Computed values

Formula & Space group & Case & Method & Remark & Result & observed \\
\hline
YInAlN3 & P-3m1 & P-3m1 order with 33% unlike pairs & DFT-PBE & - & conduction-band effective mass 0.43 m_0 & - \\
monoclinic HfO2 & P21/c & +3% uniaxial strain along [010] & PET-OMAD-S (machine-learned potential) & - & energy relative to the unstrained structure 8.068 meV per atom; σ$_{uniaxial}$ (tensile > 0) 8.128 GPa & - \\
cesium chromium platinum fluoride Cs$_{4}$CrPtF$_{12}$ & No. 166 & - & PW91 & doubtful: it includes the strain energy of another functional's geometry & formation energy -2.51 eV per atom & - \\
sodium manganese chloride Na$_{6}$MnCl$_{8}$ & No. 225 & - & DFT-PBE & - & a 11.30 angstrom; D$_{calc}$ 2.192 g/cc; mean NN distance 2.706 angstrom & a = 11.227 Å (Mg6MnO8 type, powder, 300 K, X-ray and neutron diffraction) \\
cesium oxide Cs$_{2}$O & No. 166 & - & PBE+D3 & doubtful: it relaxed to a cell whose proportions differ from the given one's by over 8% & calculated band-gap energy 1.11 eV & band gap 2.0 eV (n-type) \\
intermetallic RhCo$_{3}$ & No. 25 & -3% uniaxial deformation along [001] & DFT-PBE & - & electronic DOS in a window of about ±0.2 eV centered on the Fermi energy 1.063 states/eV per atom; average Fermi velocity 2.854 10⁵ m/s; spin polarisation of the electronic states near the Fermi level -39.18 %; maximum spin magnetic moment on a single atom 1.787 Bohr magnetons; energy relative to the unstrained structure 9.774 meV per atom; σ$_{uniaxial}$ (tensile > 0) -8.722 GPa & - \\
rock-salt VN & Fm-3m & on the lattice of VO & DFT-PBEsol & - & electronic DOS in a window of about ±0.2 eV centered on the Fermi energy 0.841 states/eV per atom; Voigt–Reuss–Hill shear modulus 159.3 GPa; Young's modulus (Voigt–Reuss–Hill average) 404.1 GPa; C11 573.5 GPa; C12 149.7 GPa; C44 131.4 GPa & VN (cubic, Fm-3m): C11 530 GPa (epitaxial single-crystal film on MgO(001), 1.2 um thick, SAW velocity directional variation), C12 142 GPa (epitaxial single-crystal film on MgO(001), 2.6 um thick, SAW velocity directional variation), C44 132 GPa (epitaxial single-crystal film on MgO(001), 2.6 um thick, SAW velocity directional variation); unstrained VN (Fm-3m): shear modulus 159 GPa (isotropic average); unstrained VN (NaCl type, Fm-3m): Young's modulus 357 GPa \\
MgLu2O4 & I4/mmm & - & r²SCAN+rVV10 & - & conduction-band effective mass 0.50 m_0 & - \\